According to PBEsol, tetragonal AlCuSi2Sr (I-4m2) (remark: doubtful) has a direction-averaged Drude plasma frequency of 3.537 eV, an unscreened plasma energy in the basal plane of 3.783 eV, a free-carrier plasma energy in the c direction of 2.985 eV, a ρ × λ (directional average) of 26.49 10⁻¹⁶ Ω m², an in-plane ρλ product of 24.38 10⁻¹⁶ Ω m² and a ρλ product along [001] of 32.06 10⁻¹⁶ Ω m².
According to r2SCAN, cubic I6LiRb2Y (Fm-3m) has an average volume per atom of 42.5 Å3/atom.
At the PET-MAD-S 1.6 (machine-learned potential) level, TiZn3Ga3 (R-3m) shows a formation energy from the elements of -0.20 eV atom⁻¹.
According to SevenNet-0 (machine-learned potential), tetragonal Br2Ca3ISb (P4/mmm) has a VRH shear modulus G of 13.01 GPa, a VRH Young's modulus of 34.47 GPa, a second-order elastic constant C11 of 70.08 GPa, a second-order elastic constant C12 of 11.29 GPa, a second-order elastic constant C13 of 13.72 GPa and a second-order elastic constant C33 of 77.69 GPa.